Simulation summary

We ran PET-OMAD-S (machine-learned potential) on ScRbTe₂ (space group P6₃/mmc, no. 194) (+0.8% isotropic strain within the (0001) plane) and found that its elastic strain energy is 0.751 meV atom⁻¹ and its average in-plane normal stress (+ tensile, − compressive) is 0.454 GPa.
When infinite-layer CuCaO₂ (uniaxially strained by +1% along [100]) is calculated with SevenNet-0 (machine-learned potential), the elastic strain energy is 0.680 meV atom⁻¹ and the uniaxial stress (tension positive) is 1.801 GPa.
When RhW (space group Pmma, no. 51) (+2.4% isotropic strain within the (010) plane) is calculated with PET-OMat-S (machine-learned potential), the elastic strain energy is 27.30 meV atom⁻¹ and the average in-plane normal stress (+ tensile, − compressive) is 12.13 GPa.
When Hg₂Cd₂MgTe₅ (space group R3m, no. 160) (+2% isotropic strain within the (0001) plane) is calculated with PET-OMat-S+D3(BJ) (machine-learned potential), the elastic strain energy is 5.808 meV atom⁻¹ and the average in-plane normal stress (+ tensile, − compressive) is 1.341 GPa.
We ran PBEsol on Al₃InN₄ (space group Pm, no. 6) (+2% isotropic strain within the (010) plane) and found that its elastic strain energy is 10.44 meV atom⁻¹ and its average in-plane normal stress (+ tensile, − compressive) is 7.192 GPa.
When NiPtCo₂ (space group I4/mmm, no. 139) ((100)-plane biaxial strain: -3%, cell clamped out of plane) is calculated with EAM (force field), the elastic strain energy is 29.72 meV atom⁻¹ and the average in-plane normal stress (+ tensile, − compressive) is -14.53 GPa.
When Zn₃Cd₃S₂Te₄ (space group Cm, no. 8) (+1.5% isotropic strain within the (001) plane) is calculated with r²SCAN, the elastic strain energy is 3.616 meV atom⁻¹ and the average in-plane normal stress (+ tensile, − compressive) is 1.325 GPa.
We ran SOGGA on GaInSb₂ (space group P4̄m2, no. 115) (applied [110]–[001] shear of +5.4%) and found that its elastic strain energy is 8.369 meV atom⁻¹ and its shear stress is 1.636 GPa.
When HgCdMg₂Te₄ (space group P3m1, no. 156) (-2% isotropic strain within the (0001) plane) is calculated with r²SCAN, the elastic strain energy is 6.212 meV atom⁻¹ and the average in-plane normal stress (+ tensile, − compressive) is -1.460 GPa.
When AlSiCN (space group P3m1, no. 156) (+2.4% isotropic strain within the (0001) plane) is calculated with r²SCAN, the elastic strain energy is 19.76 meV atom⁻¹ and the average in-plane normal stress (+ tensile, − compressive) is 12.15 GPa.
When CaPdAl6 (space group P4/mmm) (-2.4% biaxial strain in the (001) plane) is calculated with r²SCAN (remark: doubtful), the elastic strain energy is 6.541 meV atom⁻¹.
We ran r²SCAN on BiCu₂LaO₂Se₂ (space group P4mm, no. 99) (+1% isotropic strain within the (100) plane) and found that its elastic strain energy is 1.629 meV atom⁻¹ and its average in-plane normal stress (+ tensile, − compressive) is 1.449 GPa.
When SbSO (space group I4/mmm, no. 139) (uniaxially strained by +2% along [110]) is calculated with PET-MAD-S 1.6 (machine-learned potential), the elastic strain energy is 3.581 meV atom⁻¹ and the uniaxial stress (tension positive) is 3.315 GPa.
When BeZnGe2As4 (space group I-4) (+1% uniaxial strain along [110], other dimensions held) is calculated with SevenNet-l3i5+D3(BJ) (machine-learned potential), the elastic strain energy is 0.738 meV atom⁻¹ and the uniaxial stress (tension positive) is 1.110 GPa.
When CuZnPt₂Ba₄Sb₄ (space group Imm2, no. 44) (uniaxially strained by -3% along [001]) is calculated with PET-OMat-S (machine-learned potential), the elastic strain energy is 5.497 meV atom⁻¹ and the uniaxial stress (tension positive) is -1.970 GPa.
We ran PET-OMat-S (machine-learned potential) on FeSi₂ (space group P4/mmm, no. 123) (uniaxially strained by +1% along [001]) and found that its elastic strain energy is 1.675 meV atom⁻¹ and its uniaxial stress (tension positive) is 4.192 GPa.